Computed values

PET-MAD-S 1.6+D3(BJ) (machine-learned potential) run on orthorhombic O6 Si2 Ti1 (C222), -1.2% biaxial strain in the (100) plane finished: strain energy = 2.117 meV atom⁻¹, average in-plane normal stress (+ tensile, − compressive) = -1.780 GPa
PET-MAD-S 1.6 (machine-learned potential) run on layered hexagonal scandium mononitride, -2% uniaxial strain along [0001] finished: strain energy = 6.111 meV atom⁻¹, applied uniaxial stress (σ > 0 for tension) = -7.576 GPa
CHGNet 0.3.0 (machine-learned potential) run on germanium-III, +2.4% uniaxial strain along [110], other dimensions held (remark: doubtful: it relaxed to a cell whose proportions differ from the given one's by over 8%) finished: strain energy = 1.627 meV atom⁻¹, applied uniaxial stress (σ > 0 for tension) = 1.100 GPa
PET-MAD-S 1.6 (machine-learned potential) run on monoclinic Ge1 O8 Si3 (C2/m), -1.5% biaxial strain in the (100) plane finished: strain energy = 6.420 meV atom⁻¹, average in-plane normal stress (+ tensile, − compressive) = -8.398 GPa
SevenNet-l3i5 (machine-learned potential) run on Bi2 Cr1 S2 Te2, 2D sheet, +1.5% biaxial strain in its plane finished: strain energy = 2.464 meV atom⁻¹, average in-plane stress σ2D (+ tensile, − compressive) = 1.245 N/m
PBE run on monoclinic Al1 As1 Ga4 P1 Sb3 (Cm), +1.5% uniaxial strain along [001] finished: strain energy = 1.837 meV atom⁻¹, applied uniaxial stress (σ > 0 for tension) = 1.488 GPa
GFN1-xTB (tight binding) run on monoclinic Pb8 Se1 Te7 (C2/m), -0.8% uniaxial strain along [010] finished: strain energy = 0.300 meV atom⁻¹, applied uniaxial stress (σ > 0 for tension) = -0.368 GPa
LDA run on monoclinic Ta2NbN3 (tantalum niobium nitride) (Cm), -2.4% biaxial strain in the (001) plane finished: strain energy = 31.94 meV atom⁻¹, average in-plane normal stress (+ tensile, − compressive) = -21.24 GPa
MACE-MPA-0 (machine-learned potential) run on rhombohedral Pb4 S3 Se1 (R-3m), -4.5% biaxial strain in the (0001) plane finished: strain energy = 23.89 meV atom⁻¹, average in-plane normal stress (+ tensile, − compressive) = -3.087 GPa
PET-OMat-S (machine-learned potential) run on V2HfTa2C5 (Immm), -1.6% biaxial strain in the (010) plane finished: strain energy = 11.43 meV atom⁻¹, average in-plane normal stress (+ tensile, − compressive) = -11.23 GPa
LDA run on H2O (P42nm), +3.6% uniaxial strain along [001] finished: strain energy = 0.733 meV atom⁻¹, applied uniaxial stress (σ > 0 for tension) = 1.301 GPa
MACE-MPA-0+D3(BJ) (machine-learned potential) run on monoclinic Sc5InN6 (scandium indium nitride) (C2/m), +1.6% biaxial strain in the (001) plane finished: strain energy = 7.515 meV atom⁻¹, average in-plane normal stress (+ tensile, − compressive) = 6.340 GPa
rigid-ion Morse (force field) run on ilmenite-type ZnSnO3 (R-3), +1% biaxial strain in the (0001) plane finished: strain energy = 2.413 meV atom⁻¹, average in-plane normal stress (+ tensile, − compressive) = 3.402 GPa
r²SCAN run on orthorhombic Ba2TiSnO6 (barium titanium tin oxide) (Amm2), -1% uniaxial strain along [001] finished: strain energy = 1.055 meV atom⁻¹, applied uniaxial stress (σ > 0 for tension) = -2.189 GPa
PBEsol run on rhombohedral Al2 As1 P1 (R3m), -1% biaxial strain in the (0001) plane finished: strain energy = 2.433 meV atom⁻¹, average in-plane normal stress (+ tensile, − compressive) = -1.774 GPa
HSEsol run on trigonal Ge3 Si4 Sn5 (P3m1), -4.5% uniaxial strain along [1-100], other dimensions held (remark: doubtful: it includes the strain energy of another functional's geometry) finished: strain energy = 19.72 meV atom⁻¹
PET-OMAD-S (machine-learned potential) run on monoclinic Pt-Cd-Sn compound Pt3Cd3Sn2 (Pm), +1% uniaxial strain along [001] finished: strain energy = 0.131 meV atom⁻¹, applied uniaxial stress (σ > 0 for tension) = 0.165 GPa
r²SCAN run on rhombohedral BiAlO3 (R3c), -2.25% biaxial strain in the (0001) plane finished: strain energy = 16.06 meV atom⁻¹, average in-plane normal stress (+ tensile, − compressive) = -10.34 GPa
PBE+D3(BJ) run on orthorhombic lithium indium sulfide (Pna2_1), +1.5% shear strain between [100] and [010] finished: strain energy = 0.248 meV atom⁻¹, shear component of the stress tensor = 0.235 GPa
Stillinger-Weber (force field) run on rhombohedral Cd5 S3 Se2 (R3m), +3% biaxial strain in the (0001) plane finished: strain energy = 17.69 meV atom⁻¹, average in-plane normal stress (+ tensile, − compressive) = 3.501 GPa
PBEsol run on trigonal C2 Si1 Zr1 (P3m1), -2% biaxial strain in the (0001) plane finished: strain energy = 11.16 meV atom⁻¹, average in-plane normal stress (+ tensile, − compressive) = -6.851 GPa
LDA run on rhombohedral Cd2 S1 Se3 Sn2 (R3m), +2% biaxial strain in the (10-10) plane, other dimensions held finished: strain energy = 7.933 meV atom⁻¹, average in-plane normal stress (+ tensile, − compressive) = 2.800 GPa
PBEsol run on rhombohedral As2 B1 Ga1 (R3m), -1.5% biaxial strain in the (0001) plane finished: strain energy = 5.531 meV atom⁻¹, average in-plane normal stress (+ tensile, − compressive) = -3.180 GPa
non-SCC DFTB (tight binding) run on C (Fd-3m), -0.5% biaxial strain in the (111) plane finished: strain energy = 1.228 meV atom⁻¹, average in-plane normal stress (+ tensile, − compressive) = -7.016 GPa
PET-OMat-S (machine-learned potential) run on orthorhombic As1 Nb2 P1 (Imm2), +4.5% shear strain between [010] and [100] finished: strain energy = 17.66 meV atom⁻¹, shear component of the stress tensor = 7.286 GPa
r²SCAN run on stannite Cu2HgSnSe4 (I-42m), +1.5% uniaxial strain along [001] finished: strain energy = 0.602 meV atom⁻¹, applied uniaxial stress (σ > 0 for tension) = 0.557 GPa
PET-OMat-S (machine-learned potential) run on orthorhombic Hf3ZrO8 (hafnium zirconium oxide) (Amm2), +1.6% uniaxial strain along [100], other dimensions held finished: strain energy = 3.119 meV atom⁻¹, applied uniaxial stress (σ > 0 for tension) = 5.487 GPa
PBE run on trigonal GaAlN2 (gallium aluminum nitride) (P3m1), -2.4% biaxial strain in the (11-20) plane, other dimensions held finished: strain energy = 18.59 meV atom⁻¹, average in-plane normal stress (+ tensile, − compressive) = -11.57 GPa
r²SCAN run on 8H-ZnS (P63mc), +4.5% uniaxial strain along [0001], other dimensions held finished: strain energy = 17.27 meV atom⁻¹, applied uniaxial stress (σ > 0 for tension) = 6.087 GPa
PET-OMat-S (machine-learned potential) run on TiO2-II (Pbcn), -2.4% biaxial strain in the (010) plane finished: strain energy = 13.66 meV atom⁻¹, average in-plane normal stress (+ tensile, − compressive) = -8.602 GPa
PET-OMat-S (machine-learned potential) run on monoclinic Co2 Ge1 Si1 (P2_1), -1% uniaxial strain along [001] finished: strain energy = 0.816 meV atom⁻¹, applied uniaxial stress (σ > 0 for tension) = -2.294 GPa
PBEsol run on orthorhombic niobia (Pmmn), -2% biaxial strain in the (010) plane finished: strain energy = 10.08 meV atom⁻¹, average in-plane normal stress (+ tensile, − compressive) = -5.802 GPa